Q: What does HSE06-D3(BJ)//r²SCAN+rVV10 give for the etch step (*O)SiCl3 + HF(g) → *OH + SiCl3F(g) (HF breaking the last Si-O back bond; once the site has reacted with 1 HCl) on α-quartz SiO2(0001) with 9.7 geminal silanols per nm² (1.44 nm² cell) (remark: r2SCAN+rVV10 missed its lab check on barriers; a higher saddle may lie on the way)?
A: The activation barrier relative to the adsorbed reactants is 1.44 eV, the E(TS) − E(separated reactants) is 1.03 eV and the backward activation energy Ea,b (adsorbed products as reference) is 1.90 eV.

Task: estimate the ωB97M-V//r²SCAN+rVV10 result for the etch step (*Si)GeH(OH)2 + HF(g) → *SiH + GeHF(OH)2(g) (HF breaking the last Ge-Si back bond) on Si(111) capped by a monolayer of H, one on each topmost Si (in-plane supercell area: 1.15 nm2) (remark: r2SCAN+rVV10 missed its lab check on barriers).
Answer: activation barrier relative to the adsorbed state 2.11 eV, energy of the transition state relative to the isolated reactants 1.62 eV and transition-state energy relative to the adsorbed products 2.13 eV